Calculated properties

Calculations on scheelite-type silver(I) perrhenate with r2SCAN+rVV10 yield a volumetric mass density of 7.36 g cm⁻³, a signed distance to the hull of all other phases (positive above) of -151 meV per atom and a cohesion energy of 5.19 eV/atom. Experimentally, it has a density of 7.05 g/cm³ (298 K). With r2SCAN with the coupling to phonons, we obtain for cubic IrPtP [F4̄3m, No. 216] a r2SCAN Sommerfeld coefficient of 11.22 mJ/(mol K²).